Calculated properties

| compound | space group | case | method | remark | result |
|---|---|---|---|---|---|
| LiMg2Pt | Fm-3m | - | DFT (r2SCAN) | - | incompressibility 77 GPa |
| ullmannite-type IrSbSe | P213 | (100) surface | r2SCAN+rVV10 | - | γ_surf 1.45 J m⁻² |
| Cu10Mn2Sb4S13 | I-42m | - | hybrid DFT (HSE06) | - | largest atom-resolved magnetic moment 4.27 Bohr magnetons; saturation magnetisation μ_0M_s 0.00 T; E(lowest non-FM order) − E(FM) -20 meV per magnetic atom |
| Sr12Bi11Cu12CmS36 | Pm | - | DFT (r2SCAN) | - | E_f -1.12 eV atom⁻¹ |
| Cu16Sb2Si7Se23 | P1 | - | r2SCANh | - | total magnetic moment per atom 0.00 μB/atom |
| alpha-AgVO3 | C2/c | - | hybrid DFT (HSE06) | - | calculated minimum vertical gap between the valence and conduction bands 3.18 eV |
| TlGa2N3 | Cmc21 | - | DFT (r2SCAN) | - | mass per unit volume 8.15 g/cm^3; E_hull (compound itself excluded from the hull) 310 meV/atom; cohesive energy (E_coh) 3.82 eV atom⁻¹ |
| KSc3Ta2W2O16 | P2/c | - | DFT (r2SCAN) | - | incompressibility 121 GPa |
| BiNiO3 (bismuth nickelate) | R3c | - | r2SCAN+U | - | mass per unit volume 9.05 g/cm^3; E_hull (compound itself excluded from the hull) 75 meV/atom; Fermi-level density of states 0.16 per eV per atom |
| ScIn2TaO6 | P312 | - | DFT (r2SCAN) | - | incompressibility 101 GPa |
| (10-10) MgPt3B2 surface | P6222 | - | DFT (r2SCAN) | - | γ_surf 1.27 J m⁻² |
| Si3C3H | R-3m | - | hybrid DFT (HSE06) | - | calculated bandgap 2.01 eV |
| NdUO4 | I41/amd | - | DFT (r2SCAN) | 4f moments left out | largest atom-resolved magnetic moment 0.96 Bohr magnetons; saturation magnetisation μ_0M_s 0.14 T; E(lowest non-FM order) − E(FM) 4 meV per magnetic atom |
| Li2SiN2 | I-42d | - | hybrid DFT (HSE06) | - | calculated bandgap 5.80 eV |
| Cs3CoFeWN4 | P-1 | - | DFT (r2SCAN) | - | mass per unit volume 5.23 g/cm^3; E_hull (compound itself excluded from the hull) 121 meV/atom; cohesive energy (E_coh) 4.17 eV atom⁻¹ |
| Sc3AsS3 | I4132 | - | hybrid DFT (HSE06) | - | calculated bandgap 0.81 eV |